DFT results

Compound	System	Functional	Remark	Calculated centroid of the majority-spin Be p-derived in-gap level, measured from the valence band maximum [eV]	Calculated lower band edge of the majority-spin Be p defect band within the gap, above E_V [eV]	Calculated top of the majority-spin Be p level in the gap above the valence band edge [eV]	Fractional occupation of the in-gap Be p level in the majority spin channel [%]	Be site projection of the spin-majority Be p-derived gap state [%]
heavily Be-doped 4H-SiC (P6_3mc) with 6.25% substitution on the C sublattice (3.0×10²¹ cm⁻³)	uncharged dopants in a regular array, each on a quasi-cubic site next to 4 silicon atoms, r2SCAN lattice as before doping, 3m symmetry at the dopant, SOC ignored	TASK on r2SCAN geometries	not checked against measurements; another form is close in energy, and other methods may prefer it; the valence band edge is ill-defined	0.75	0.13	1.13	97	29